Computed values

r²SCAN shifted to the HSE06 gap run on monoclinic Ag5PmBa2S6 (C2/m, No. 12) finished: n (E ∥ b, λ = 589 nm) = 2.65, refractive index at 589 nm for light polarized at 29° to a = 2.70, principal refractive index at 589 nm (axis inclined 34° to c) = 2.75
r²SCAN shifted to the HSE06 gap run on monoclinic LiPuH2F6 (P21/c, No. 14) finished: n (E ∥ b, λ = 589 nm) = 1.46, principal refractive index at 589 nm (axis inclined 51° to c) = 1.46, refractive index at 589 nm for light polarized at 31° to a = 1.51
r²SCAN+rVV10 shifted to the HSE06 gap run on trigonal TiAgRbBr6 (P312, No. 149) finished: RI at 589 nm (polarization ⊥ c) = 2.94, refractive index nc at 589 nm = 2.18
r²SCAN+U shifted to the HSE06 gap run on Ba2La2CoW2O12 (R-3m) finished: RI at 589 nm (polarization ⊥ c) = 2.30, refractive index nc at 589 nm = 2.21
r²SCAN shifted to the HSE06 gap run on triclinic SrZnSnP2O8 (P-1, No. 2) finished: principal refractive index at 589 nm (33° from b) = 1.77, principal refractive index at 589 nm (axis inclined 14° to c) = 1.79, refractive index at 589 nm for light polarized at 32° to a = 1.83
r²SCAN shifted to the HSE06 gap run on rhombohedral ordered LiCd0.5Zn0.5F3 (R3, No. 146) finished: RI at 589 nm (polarization ⊥ c) = 1.50, refractive index nc at 589 nm = 1.49
r²SCAN+rVV10 shifted to the HSE06 gap run on monoclinic SiS2 (silicon disulfide) (P21/c, No. 14) finished: refractive index at 589 nm for light polarized nearly perpendicular to the ab plane = 2.13, refractive index at 589 nm for light polarized at 3° to a = 2.20, n (E ∥ b, λ = 589 nm) = 2.24
r²SCAN shifted to the HSE06 gap run on inverse spinel nickel indium sulfide (Imma, No. 74) finished: index of refraction for a-polarized light (589 nm) = 3.01, n (E ∥ b, λ = 589 nm) = 3.23, refractive index nc at 589 nm = 3.18
r²SCAN shifted to the HSE06 gap run on monoclinic ZrCrAgS4 (P2, No. 3) finished: principal refractive index at 589 nm (axis inclined 20° to c) = 3.32, n (E ∥ b, λ = 589 nm) = 3.54, refractive index at 589 nm for light polarized at 14° to a = 3.80
r²SCAN shifted to the HSE06 gap + spin-orbit coupling run on trigonal SnInBiBr6 (P-31c, No. 163) finished: RI at 589 nm (polarization ⊥ c) = 2.74, refractive index nc at 589 nm = 2.75
r²SCAN+rVV10 shifted to the HSE06 gap run on KAgSc2Br8 (P2/m) finished: refractive index at 589 nm for light polarized at 37° to a = 1.94, n (E ∥ b, λ = 589 nm) = 2.01, principal refractive index at 589 nm (axis inclined 40° to c) = 2.12
r²SCAN+rVV10 shifted to the HSE06 gap run on CsPaOS2 (P21/m) finished: refractive index at 589 nm for light polarized at 24° to a = 2.02, principal refractive index at 589 nm (axis inclined 40° to c) = 2.16, n (E ∥ b, λ = 589 nm) = 2.32